Calculated properties

PBEsol ΔSCF on r²SCAN+rVV10 geometries run on clean W(110), Cl atom (in ClMoO2; bonded to Mo, and to W of the surface) of reacted MoO2Cl2 (split into ClMoO2 (on W) and Cl (on W)), coverage 0.88 per nm² (remark: not checked against measurements; other products may be lower) finished: core-level Cl 2p3/2 binding-energy shift (relative to Cl bonded to Mo in gaseous MoO2Cl2, after adding the adsorbate-free surface's work function) = -2.71 eV
LDA on r²SCAN+rVV10 geometries run on freestanding anatase (I41/amd) TiO2 (100) slab with 8 cation layers, in-plane lattice relaxed, with areas as cut, bare (remark: not checked against measurements; these methods wrongly put other TiO2 phases below rutile) finished: energy relative to the bulk rutile (P42/mnm) phase = 206.9 meV per cation, energy of the crystal that it was cut from relative to the bulk rutile (P42/mnm) phase = -35.8 meV per cation
r²SCAN molecular dynamics run on (0001) surface of graphite, one impact of a neutral 42 eV Ar atom, incident along the normal, aimed at a point 0.1 Å from the highest C atom, on a line that passes 0.10 Å from C at the top and 1.36 Å from C at the top, slab at 0 K, depths below the host's highest atom, negative above it (remark: one trajectory, not a mean) finished: gain in potential energy (at 0.9 fs) = -0.03 eV, gain in potential energy (at 5.5 fs) = 0.20 eV, gain in potential energy (at 10.1 fs) = 2.29 eV, gain in potential energy (at 15 fs) = 10.87 eV, gain in potential energy (at 19.8 fs) = 20.26 eV, gain in potential energy (at 22.3 fs) = 20.20 eV
CCSD(T)//ωB97X-D3(BJ) run on gas-phase dissociative electron attachment e⁻ + InMe → In⁻ + CH3 (remark: not checked against measurements; an atom's spin-orbit lowering may be too small) finished: thermochemical threshold energy at 0 K = 1.90 eV
r²SCAN+rVV10//rev-vdW-DF2 run on reaction IrO(MeCp)* → IrO* + (MeCp)* on Ir(211) (remark: the same calculation in rev-vdW-DF2 missed its lab check) finished: activation barrier from the adsorbed reactant = 0.25 eV
PBEsol on r²SCAN+rVV10 geometries run on slab model of the monoclinic ZrO2 (110) surface (P21/c, free-standing, 8 cation layers), with 1 × (O replaced by NH) on each face per 39 Å² cell (remark: not checked against measurements; sensitive to the arrangement of H) finished: magnitude of the difference between its faces' vacuum levels = 0.00 eV
HSE06 on r²SCAN geometries run on amorphous In-Ga oxide (In:Ga = 1:2), O atom (bonded to 2 In and 2 Ga; 2.89 Å from the defect) at an O vacancy (charge 0; the missing O was bonded to 2 In and 2 Ga; nearest metals Ga at 1.5 Å, In at 1.9 Å, In at 2.3 Å, Ga at 2.5 Å and Ga at 3.4 Å) (remark: such values missed their lab check; a learned potential made the glass) finished: quadrupole coupling C_Q of ¹⁷O = 3.07 MHz
CCSD(T)//PBE0-D3(BJ) run on gas-phase reaction Hf(CH2Ph)(NMe2)3 → Hf(NMe2)3 + CH2Ph (remark: not checked against measurements) finished: bond dissociation enthalpy at 298 K = 302.2 kJ/mol
harmonic transition-state theory on rev-vdW-DF2 run on reaction of surface-bound Mo(NH2)Cl with one hydrogen adatom that leaves Mo(NH2) and HCl adsorbed on the Mo/N-terminated (001) face of beta-phase Mo2N (remark: this method missed its lab check on barriers; the saddle is only one stage's, and another may be higher; DFT didn't follow the whole path) finished: log10 of the backward rate constant in s⁻¹ (300 °C, per site at unit coverages) = 9.9
HSE run on cubic boron arsenide (F-43m), P_As, neutral finished: distance from P to B (the 4 nearest B) = 1.99 Å, stretching force constant between P and B (the 4 nearest B) = 8.6 eV/Å²
transition-state theory on ωB97M-V//PBE0-D3(BJ) run on gas-phase reaction GaH2(NMe2) → GaH + HNMe2 (remark: not checked against measurements) finished: log10 of the high-pressure rate constant in s⁻¹ (200 °C) = -14.3, log10 of the high-pressure rate constant in s⁻¹ (300 °C) = -9.3, log10 of the high-pressure rate constant in s⁻¹ (400 °C) = -5.9
r²SCAN-D4//PBE0-D3(BJ) run on gas-phase reaction ScCp2(hmds) → ScCp2 + hmds, hmds: bis(trimethylsilyl)amido (remark: not checked against measurements) finished: bond dissociation enthalpy at 298 K = 394.7 kJ/mol
rev-vdW-DF2 run on the reaction Ti(C6H6)2* → Ti(cyclo[CCHCHCHCHCH])(C6H6)* + H* on Al-terminated Al3Ti(110) (remark: this method missed its lab check; the barrier may be too low, as DFT didn't follow the whole path) finished: activation barrier from the adsorbed reactant = 0.73 eV, energy of the transition state relative to the gas-phase reactant = -0.06 eV
RPBE run on substitutional Ti on the Si site at the Si-terminated CoSi2(111)/Ta-terminated WC-type TaN(0001) coincidence interface, one solute atom per 0.86 nm², matched at 7:12 surface cells, rotated by 10.9°, TaN strained by -2.2% and -2.2% (remark: the same calculation in r2SCAN missed its lab check; an idealized interface, with no sites tried inside the TaN; the conductor would break within itself first) finished: Rice-Wang change in the work of separation per solute atom (negative if embrittling) (solute on the TaN fracture surface) = 2.64 eV
r²SCAN run on germanium, Fe_i, charge +1, 3 unpaired electrons (remark: rough, as its electronic state depends on the k-points; rough, as an atom is too loosely held to be harmonic) finished: stretching force constant between Fe and Ge (the 2 nearest Ge) = 2.9 eV/Å², stretching force constant between Fe and Ge (the 3rd nearest Ge) = 2.8 eV/Å², stretching force constant between Fe and Ge (the 4th nearest Ge) = 3.3 eV/Å², stretching force constant between Fe and Ge (the 5th to 6th nearest Ge) = 0.8 eV/Å², stretching force constant between Fe and Ge (the 7th nearest Ge) = 0.7 eV/Å², stretching force constant between Fe and Ge (the 8th to 9th nearest Ge) = 1.0 eV/Å²
ωB97X-D3(BJ) run on gaseous NiS, name: nickel monosulfide finished: Hirshfeld charge on the Ni atom = 0.25 e, Hirshfeld charge on the S atom = -0.25 e, Hirshfeld spin population on the Ni atom = 1.11, Hirshfeld spin population on the S atom = 0.89
r²SCAN run on orthorhombic (oIII, Pca2_1) HfO2 with 1.56% of its oxygen sites left vacant without charge compensation, (111) film at 0% biaxial strain, Hf32O63 cell (remark: not checked against measurements) finished: lattice constant a = 5.242 Å, lattice constant b = 5.030 Å, lattice constant c = 5.052 Å
r²SCAN+rVV10 run on single Cs adatom on substrate-free graphene with a Stone-Wales defect, where it lands (remark: this method missed its lab check; the atom heals the defect) finished: distance from the sheet's mid-plane = 2.89 Å
RPBE//r²SCAN+rVV10 run on F-covered monoclinic ZrO2(-111), 18.0 F atoms/nm², reaction Zr* + 4 F* + 3 C2H6(g) → Zr vacancy + ZrF(C2H5)3(g) + 3 HF(g) at a top Zr atom (originally bonded to already come out onto the surface, 6.4 Å from its site, and has 6 F), in a rebuilt form of the surface, 1.33 nm² cell (remark: r2SCAN+rVV10 missed its lab check on which materials etch; the surface has many rebuilt forms, and lower ones may exist; the surface is metastable, as it has a lower form) finished: overall reaction energy per atom removed = 8.58 eV
ωB97M-V//ωB97X-D3(BJ) run on the gas-phase dissociative ionization e⁻ + AsCl2(OEt) → AsCl2⁺ + OEt + 2 e⁻ (remark: not checked against measurements; a structure keeps a stray imaginary mode) finished: thermochemical threshold energy at 0 K = 11.73 eV
r²SCAN run on a-InGaZnO4 (low density, 5.24 g/cc), O atom (bonded to 1 Ga and 3 Zn at 1.90 to 2.00 Å), defect-free, quenched sample 4 (remark: such values missed their lab check; a learned potential made the glass) finished: quadrupole coupling C_Q of ¹⁷O = 1.61 MHz, field-gradient asymmetry η = 0.46
RPBE on r²SCAN+rVV10 geometries run on one Pb atom on a free-standing trigonal-prismatic (1H) WS2 monolayer lacking one S atom in the upper face and the S atom directly beneath it (remark: not checked against measurements) finished: barrier to pass through the sheet from where it lands = 6.09 eV
HSE run on silicon, B_Si-Al_Si associate, charge -1, spin 1/2, about C3v symmetry, nucleus: Al with 1 B at 2.28 Å and 3 Si at 2.46 Å, part of the defect, 2.28 Å from the atom with the most spin (remark: probably depends on the cell's size) finished: quadrupole coupling eQVzz/h of ²⁷Al = 4.17 MHz, field-gradient asymmetry η = 0.00, net spin on the atom (in its Voronoi cell) = 0.103 electrons, net s spin on the atom (in its PAW sphere) = 0.003 electrons, net p spin on the atom (in its PAW sphere) = 0.043 electrons, net d spin on the atom (in its PAW sphere) = 0.004 electrons
scalar-relativistic r²SCAN run on neutral N atom interacting with a neutral Hg atom in vacuum, lowest electronic state found, positive if the Hg end is positive finished: dipole moment (1.8 Å apart) = 0.51 D, dipole moment (2 Å apart) = 0.64 D, dipole moment (2.2 Å apart) = 0.65 D, dipole moment (2.4 Å apart) = 0.55 D